{"compound": "LaY3Zn3Ga", "space_group": "R-3m", "system": "R-3m order with 50% unlike pairs", "method": "r²SCAN", "cell volume per atom [Å³/atom]": 23.8}
{"compound": "AsCdGe₂HgP₃", "space_group": "P1", "method": "PET-OMat-S (machine-learned potential)", "remark": "without LO-TO splitting", "highest Γ-point phonon frequency [1/cm]": 352}
{"compound": "CoPt12Li3", "space_group": "P4/mmm", "method": "GGA-PBEsol", "net magnetization [Bohr magnetons per atom]": 0.17}
{"compound": "MnTe₄Ti", "space_group": "P-3m1", "system": "+1.5% biaxial strain parallel to (0001)", "method": "rev-vdW-DF2", "net magnetization [Bohr magnetons per atom]": 0.45}
{"compound": "Fe₃Mn₁₃", "space_group": "Amm2", "system": "+2.4% biaxial strain parallel to (100)", "method": "r²SCAN", "remark": "doubtful: it relaxed to a cell whose proportions differ from the given one's by over 8%", "net magnetization [Bohr magnetons per atom]": 3.60}
{"compound": "I₄Rb₂S", "space_group": "I4/mmm", "method": "GGA-PBEsol", "calculated electronic band gap [eV]": 1.45}
{"compound": "silver hexafluoroantimonate(V)", "space_group": "Fm-3m", "method": "SCAN+rVV10", "remark": "doubtful", "hole conductivity effective mass (directional harmonic mean) [m_e]": 2.575}
{"compound": "Ta", "space_group": "Cccm", "method": "GGA-PBEsol", "Debye temperature (elastic) [K]": 254.1, "measured": "Ta (bcc, Im-3m): Debye temperature = 245 K (calorimetric, approximate)"}
{"compound": "AlGa3Sb2As2", "space_group": "R3m", "method": "ωB97X", "calculated electronic band gap [eV]": 4.93}
{"compound": "C₃Nb₂V₂", "space_group": "C2/m", "method": "PET-MAD-S 1.6 (machine-learned potential)", "formation energy from the elements [eV per atom]": -0.64}
{"compound": "W3Pb", "space_group": "Pm-3n", "system": "on the lattice of W3Ge", "method": "PET-OMAD-S (machine-learned potential)", "bulk elastic modulus [GPa]": 394}
{"compound": "BaCl₃Rb", "space_group": "R-3", "system": "at the lattice parameters of RbPbCl₃", "method": "r²SCAN+D3(BJ)", "calculated smallest direct gap [eV]": 6.052}
{"compound": "krypton", "space_group": "Fm-3m", "method": "PET-OMat-S+D3(BJ) (machine-learned potential)", "Voigt–Reuss–Hill shear modulus [GPa]": 1.00, "VRH-averaged elastic modulus E [GPa]": 2.78, "C11 [GPa]": 4.81, "C12 [GPa]": 3.61, "C44 [GPa]": 1.41, "isotropic Poisson ratio (VRH)": 0.385}
{"compound": "MoTi", "space_group": "Fd-3m", "method": "GGA-PBEsol", "density of states within about 0.2 eV of the Fermi energy [states/eV per atom]": 1.557, "Voigt–Reuss–Hill shear modulus [GPa]": 49.53, "VRH-averaged elastic modulus E [GPa]": 136.6, "C11 [GPa]": 272.1, "C12 [GPa]": 146.8, "C44 [GPa]": 42.30}
{"compound": "magnesium telluride", "space_group": "F-43m", "system": "+1% biaxial strain in (110), no Poisson relaxation", "method": "GGA-PBEsol", "average nearest-neighbour interatomic distance [Å]": 2.805, "minimum first-shell coordination distance d_min of Te [Å]": 2.805, "d_max from Te to its first coordination shell [Å]": 2.810}
{"compound": "Ag₂CuS₃SeV", "space_group": "Cm", "method": "PET-OMAD-S (machine-learned potential)", "lowest optical-branch frequency at the BZ center (negative for an imaginary mode) [1/cm]": 49.44}
{"compound": "C₁₀H₈N₂", "space_group": "P2₁/c", "system": "under uniaxial strain of +2% in the [001] direction", "method": "rVV10", "remark": "doubtful", "hole conductivity effective mass (directional harmonic mean) [m_e]": 3.706}
{"compound": "BaCuSO", "space_group": "Pmmm", "system": "+1.5% uniaxial strain along [001], other dimensions held", "method": "r²SCAN", "average nearest-neighbour interatomic distance [Å]": 2.408, "minimum first-shell coordination distance d_min of S [Å]": 2.182, "d_max from S to its first coordination shell [Å]": 2.182}
{"compound": "RuAl2", "space_group": "Pnma", "method": "r²SCAN", "bulk elastic modulus [GPa]": 178}
{"compound": "AuBiCs₂", "space_group": "Cmcm", "system": "+3% biaxial strain parallel to (100)", "method": "r²SCAN", "hole conductivity effective mass (directional harmonic mean) [m_e]": 1.277, "E_strained − E_unstrained [meV atom⁻¹]": 7.056, "average in-plane stress (tensile positive) [GPa]": 0.833}
{"compound": "Fe₄Ga₃Zn", "space_group": "R-3m", "system": "under uniaxial strain of -0.8% in the [1-100] direction", "method": "PBEsol+DMFT", "largest persistent d-electron local moment in the paramagnet [Bohr magnetons]": 1.022, "largest instantaneous d-electron local moment [Bohr magnetons]": 1.924, "quasiparticle mass renormalization": 2.162}
{"compound": "Ti2WSn", "space_group": "Cmcm", "method": "r²SCAN", "density of states within about 0.2 eV of the Fermi energy [states/eV per atom]": 0.340}
{"compound": "carbon dioxide-I", "system": "at a pressure of 4 GPa", "method": "r²SCAN+D4", "CBM effective mass [m_e]": 0.80}
{"compound": "Ni₄Pt₃Sn", "space_group": "C2/m", "method": "r²SCAN+rVV10", "density of states within about 0.2 eV of the Fermi energy [states/eV per atom]": 1.208}